Computed values

Calculations on HNMe2 adsorbed on amorphous SiO2 with 2.1 OSiMe3 and 2.1 OH per nm² (coverage 0.69 per nm², intact) with RPBE-D3//r2SCAN+rVV10 (remark: not checked against measurements; distant slab atoms move, so it may depend on the cell's size; one small patch, and a learned potential made the glass; the surface is metastable, as it has a lower form) yield an adsorption energy (negative if bound) of -0.83 eV.
With DFT (r2SCAN), we obtain for polar orthorhombic (Pca21) HfO2 with Sr on 3.12% of the cation sites and compensating vacancies on 1.56% of the O sites ((111) film at +2% biaxial strain, one quasi-random Hf31SrO63 cell, single domain, axis 1 the long one and 3 along the polarization as counted from fluorite) (remark: not checked against measurements) a C44 of 83 GPa, a C55 of 60 GPa and a C66 of 102 GPa.
Calculations on the reaction Mo(NtBu)2(NMe2)2 → Mo(NtBu)2(NMe2)* + NMe2* (Mo(NtBu)2(NMe2)2 = bis(tert-butylimido)bis(dimethylamido)molybdenum) on bare C54-TiSi2(001) (1.57 nm² cell) with RPBE//r2SCAN+rVV10 (remark: not checked against measurements; other bonds change too; the slab has a lower form) yield an E(adsorbed products) − E(separated reactants), with the surface annealed of -1.43 eV.
Calculations on the reaction Sn (second layer) + Ge (top layer) → Sn (top layer) + Ge (second layer) (direct exchange between the top two layers; the two bonded atoms swap places directly, with no adatom or vacancy to help) on unpassivated, adsorbate-free Ge(001) surface, 2×1 (2.56 nm² surface cell) with r2SCAN+rVV10 (remark: a bare dimer is flat rather than buckled in some state; a structure isn't fully relaxed; its electronic state is in doubt) yield a change in activation barrier due to zero-point energy of -0.02 eV.
With DFT (PBEsol), we obtain for cluster of 2 Ti atoms on Ir(111) (minimum-energy configuration found, non-reacted with the surface) (remark: the same calculation in r2SCAN+rVV10 missed its lab check) an energy released per atom when isolated adatoms aggregate into the cluster (positive if exothermic) of -0.22 eV, a detachment energy of one atom to an isolated adatom of -0.43 eV, an energy per atom relative to the bulk metal of -1.14 eV and a per-atom atomisation energy of the adsorbed cluster into gas-phase atoms, leaving the clean slab of 6.97 eV.
Calculations on an Al monovacancy in Al2Sc (Fd-3m) with DFT (r2SCAN) (remark: this method missed its lab check on diffusion in compounds) yield a barrier height for migration of 0.62 eV and a diffusion activation energy Q, E_f + Em, stoichiometric composition at 300 °C of 2.23 eV.
With ωB97M-V//ωB97X-D3(BJ), we obtain for the gas-phase dissociative electron attachment e⁻ + RhCp(C4H6) → Rh(C4H6)⁻ + Cp (ligand: butadiene) (remark: not checked against measurements; a ground state's spin is unsure) a thermodynamic threshold energy at 0 K of 3.86 eV.
With hybrid DFT (HSE06), we obtain for B_S in free-standing monolayer 2H-WS2 (remark: not checked against measurements) a formation energy when neutral (from α-B and α-S) of 4.29 eV.
With DFT-LDA, we obtain for Ti-doped tetragonal Hf0.5Zr0.5O2 (P42/nmc) with 6.25% of the cation sites substituted (coherent with the (111) plane of the polar phase at +1% biaxial strain, in its own most stable orientation, one SQS supercell (Hf15Zr15Ti2O64)) (remark: not checked against measurements) a shortest cell edge in the pseudocubic setting of 5.001 angstrom, an intermediate pseudocubic lattice parameter of 5.027 angstrom and a longest cell edge in the pseudocubic setting of 5.141 angstrom.
Calculations on the reaction O(surface) + Br2(g) → 2 Br(surface) + 1/2 O2(g) on initially bare MgO(100), after replacing 5.7 O per nm² by 2 Br each (1.41 nm² cell) with r2SCAN+rVV10 (remark: not checked against measurements; a rebuilt layer, which a real surface needn't reach) yield an integral reaction energy at this coverage, averaged from zero coverage of 0.58 eV.
Calculations on SiMe3(OH) adsorbed on Si(100)-(2×1), with one OH and one H on each dimer, and every OH on the same side of the row (undissociated, 0.85 molecules/nm²) with r2SCAN+rVV10 yield a deformation energy of the surface of 0.09 eV, a distortion energy of the adsorbate, E_dist,ads of 0.02 eV, an interaction term of the adsorption energy, with adsorbate and surface in their deformed geometries of -0.94 eV and a nonlocal correlation contribution to the adsorption energy (dispersion) of -0.26 eV.
Calculations on the surface reaction CCHCHCHCCC_ads → CCCHCHCCC_ads + H_ads on single-crystal Mo(110) with harmonic transition-state theory on RPBE//rev-vdW-DF2 (remark: the barrier may be far too high, as the path may not begin at the reactant's lowest pose) yield a log10 kf(200 °C) in s⁻¹ of 7.4, a log10 kf(300 °C) in s⁻¹ of 8.4, a log10 kf(400 °C) in s⁻¹ of 9.1 and a common logarithm of the rate constant of the back reaction in s⁻¹ per site, at 300 °C and unit coverages of 3.7.